Simulation summary

r2SCAN with half a core hole predicts that an O atom (neighbours Ga at 1.84 Å (which has 4 O), In at 2.12 Å (5 O), In at 2.13 Å (6 O)) in amorphous InGaZnO4 of low density (4.75 g/cm³) (defect-free, quenched sample 3, 1 eV broadening, energy scale calibrated to ZnO's measured peak) (remark: such values missed their lab check; a learned potential made the glass) has an onset of the O K-edge absorption (where the cross-section reaches 0.25 Mb) of 532.09 eV, a centroid of the O K-edge absorption (over 528 to 548 eV) of 538.62 eV, a peak energy of the O K-edge absorption (1st of 2 peaks) of 533.9 eV and a peak energy of the O K-edge absorption (2nd of 2 peaks) of 538.0 eV.